{"compound": "BaAgAuGeSe4", "space_group": "C2", "system": "at 300 K", "method": "r2SCAN+rVV10", "lattice thermal conductivity [W/(m K)]": 0.66, "isotopically pure lattice thermal conductivity [W/(m K)]": 0.67, "lattice thermal conductivity in 100 nm grains [W/(m K)]": 0.55, "lattice thermal diffusivity [mm²/s]": 0.45, "isochoric heat capacity [MJ/(m³ K)]": 1.48, "heat capacity weighted anharmonic linewidth percent of frequency": 5.3}
{"compound": "Ba3Nb2O2(PO4)4", "space_group": "P-1", "method": "HSE06", "electronic permittivity": 2.87, "refractive index": 1.70, "birefringence": 0.033, "reflectance below the gap": 0.067, "electronic polarisability [Å³ per formula unit]": 37.7}
{"compound": "Ba3As2S8", "space_group": "P-3m1", "method": "r2SCAN+rVV10", "remark": "has imaginary modes", "most imaginary phonon frequency [cm-1]": -53, "highest phonon frequency [cm-1]": 488, "highest longitudinal phonon frequency at gamma [cm-1]": 488}
{"compound": "Sr6YMn(BO3)6", "space_group": "P-1", "system": "at 600 K", "method": "r2SCAN+U", "lattice thermal conductivity within one 100 nm grain (a) [W/(m K)]": 1.2, "lattice thermal conductivity within one 100 nm grain (b) [W/(m K)]": 1.2, "lattice thermal conductivity within one 100 nm grain (c) [W/(m K)]": 1.1}